Calculated properties

Within DFT-r2SCAN, an O atom (bonded to 1 In, 1 Ga and 1 Zn; 3.57 Å from the defect) at an O vacancy (charge 0; the missing O was bonded to 1 In and 2 Zn; nearest metals In at 1.7 Å, Zn at 1.7 Å, Zn at 2.9 Å, Ga at 3.1 Å and Ga at 3.3 Å) in low-density amorphous structure of InGaZnO4 at 5.24 grams per cubic centimetre (remark: not checked against measurements; a learned potential made the glass; with the core hole its sign may differ) is found to have an initial-state O 1s binding-energy shift (relative to its element's mean in the defect-free film) of -0.03 eV and an initial-state O 1s binding-energy shift (relative to the same atom without the defect) of 0.10 eV.